First-principles data

Formula & Symmetry & Functional & Calculated band gap [eV] \\
\hline
In3Se4S & P1, triclinic & r²SCAN+rVV10 & 0.14 \\
Be27PoS26 & R3m & DFT (r2SCAN) & 1.28 \\
LiMgZn2GaO5 & C2, monoclinic & hybrid DFT (HSE06) & 3.87 \\
La5YSc4Al5SiO23N & C2 & hybrid DFT (HSE06) & 3.67 \\